First-principles data

hydroxylated anatase TiO2(001), OH_t density = 4.7 nm⁻² (t = terminal), reaction O-H* + Ti(OtBu)4 → O-Ti(OtBu)3* + tBuOH (first ligand exchange), 1.28 nm² supercell by HSE06-D3(BJ)//r2SCAN+rVV10 (remark: not checked against measurements) => energy change on going from the separated reactants to the separated products -1.35 eV
reaction (EtCp)* → cyclo[C(CH2CH2)CHCHCHCH]* + H* on Al/Ru-terminated RuAl(110) by rev-vdW-DF2 (remark: not checked against measurements) => ΔrE for separately adsorbed species -0.24 eV
surface dissociation step SiHI2* + * → SiHI* + I* on Si/Ti-terminated Ti5Si3(0001) by rev-vdW-DF2 (remark: not checked against measurements; the program warned about an electronic state) => ΔrE for separately adsorbed species -1.30 eV
(100) silicon with a 2×1 dimer reconstruction and every dimer atom singly H-terminated, etch step (*Si)2(*SiH)Si• + HF(g) → (*Si)2(*SiH)SiF + H(g) (the dangling bond taking F from HF), cell area 1.18 nm² by HSE06-D3(BJ)//r2SCAN+rVV10 (remark: not checked against measurements) => ΣE(isolated products) − ΣE(isolated reactants) 0.24 eV
Mo(110) whose terrace holds 8.0 F atoms per nm², etch step *MoF5 + *F → MoF6(g) (the Mo is an adatom, and takes F from the terrace), 1.12 nm² supercell by r2SCAN+rVV10 (remark: not checked against measurements; the product is barely a minimum) => reaction energy to the adsorbed products, before desorption 1.21 eV, reaction energy of the product desorption step 3.54 eV
otherwise H-terminated 3C-SiC(001)-(2×1) surface, reaction SiH3* + H* → SiH2* + H2(g) (elimination from an adsorbed fragment; the group's H leaves with the other site's H) at the two atoms of one dimer (Si-SiH3 and Si-H), 1.52 nm² supercell by HSE06-D3(BJ)//r2SCAN+rVV10 (remark: not checked against measurements; the path's product lies well above the lowest) => reaction energy to the separated products 2.94 eV, reaction energy to the adsorbed products, before desorption 2.82 eV, E_des (product) 0.11 eV
bare Si0.5Ge0.5(100) with buckled dimers (p(2×2)), etch step F2(g) → F (on 1 Ge) + F (on 1 Si) (F2 breaking its F-F bond), cell area 1.22 nm² by r2SCAN+rVV10 (remark: not checked against measurements; one random arrangement of the alloy) => reaction energy from separated reactants to product -8.33 eV
the reaction HfH(NH2)* → HfH* + NH2* on Hf/N-terminated HfN(100) by rev-vdW-DF2 (remark: this method puts whole depositions too far uphill) => ΔrE for separately adsorbed species 1.33 eV